DFT results

orthorhombic AlGa₂N₃ in C222 was studied in r²SCAN, where its bulk modulus equals 199 GPa.
Within PET-OMAD-S (machine-learned potential), Nb3Pt4 in I4/mmm is found to have a bulk modulus of 225 GPa.
tetragonal AlCuIn₄Te₈ in P4̄2m was studied in PET-OMat-S (machine-learned potential), where its bulk modulus equals 23 GPa.
Within PET-OMat-S (machine-learned potential), tetragonal Co₂Si₂Ti in I4/mmm is found to have a bulk modulus of 174 GPa.
Within SevenNet-0 (machine-learned potential), ZrFe2Ge in Fm-3m is found to have a bulk modulus of 176 GPa.
Within PET-OMat-S (machine-learned potential), Pb5Se4Te in Immm is found to have a bulk modulus of 43 GPa.
Within SevenNet-l3i5 (machine-learned potential), Cu2InAlO4 in P2/m is found to have a bulk modulus of 150 GPa.
trigonal Rh₃SbZn₂ in P3̄m1 was studied in PET-MAD-S 1.6 (machine-learned potential), where its bulk modulus equals 166 GPa.
Within MACE-MPA-0 (machine-learned potential), orthorhombic CHfV₂ in Cmcm is found to have a bulk modulus of 169 GPa.
La2GeBr2 in P-3m1 (on the lattice of La2SiBr2) was studied in rev-vdW-DF2, where its bulk modulus equals 26 GPa.
trigonal NaRhS₂ in P3̄m1 was studied in LDA, where its bulk modulus equals 78 GPa.
1T-stannic selenide in P3̄m1 was studied in rVV10, where its bulk modulus equals 35 GPa.